Calculations on a (11-20)-oriented surface of rhombohedral Sc2GeTe [R3m, no. 160] (5.9 Å film) with HSE06 yield an ionisation energy of 3.98 eV. With r2SCAN+rVV10, we obtain for a neutral Va_Y center in rhombohedral YFeGe2 [R-3m, no. 166] (32-atom cell) (remark: not the ground state) a mean density of states in a window of roughly ±0.4 eV centred on E_F of 0.509 states/eV per atom, a spin polarization near E_F of -46.70 % and a maximum site-projected spin moment of 2.737 μB. Calculations on triclinic ordered AgGe2As2.5P0.5 [P1, no. 1] with PBEsol+D3 (remark: doubtful: it includes the strain energy of another functional's geometry) yield a ΔE_mix vs. Cc AgGe2P3 and Cc AgGe2As3 of 2.598 meV/atom. Calculations on CrB-type YSi [Cmcm] with vdW-DF3-opt2 yield a mean density of states in a window of roughly ±0.4 eV centred on E_F of 0.541 states/eV per atom.